Q: What does MS1 give for PbGeAs2 (space group I-42d, No. 122)?
A: The ΔEf is 0.12 eV/atom.

Q: What does PET-OMat-S (machine-learned potential) give for YWB4 (space group P6/mmm)?
A: The ΔEf is -0.45 eV/atom.